Compound	System	Theory	d_NN(Ta–Ge) at q = +1 [Å]	d_NN(Ta–Ge) at q = 0 [Å]
alpha-germanium	Ta_i defect	r2SCAN meta-GGA	2.48	2.48